Computed values

We ran r²SCAN on Mg2Rh5B2As (P4/mbm, no. 127) and found that its ρλ figure of merit along the worst transport axis is 25.8 ×10⁻¹⁶ Ω m².
We ran r²SCAN on NaAlF4 (P2_1/c, no. 14) and found that its ⟨q_Bader⟩(Na) is 0.91 e, its ⟨q_Bader⟩(Al) is 2.64 e and its ⟨q_Bader⟩(F) is -0.89 e.
When La3RuSn2 (Pnma) is calculated with r²SCAN, the 5s-projected electron count per Sn site in the occupied bands is 1.4, the centre of gravity of the occupied Sn 5s states with respect to the Fermi energy is -7.08 eV, the 5p-projected electron count per Sn site in the occupied bands is 2.9 and the centre of gravity of the occupied Sn 5p states with respect to the Fermi energy is -1.73 eV.
When MgCu9In2 (R-3m, no. 166) is calculated with r²SCAN, the bandwidth of hyperbolic dispersion is 0.00 eV and the average interband dielectric loss factor ε″ over the 800–2500 nm band is 41.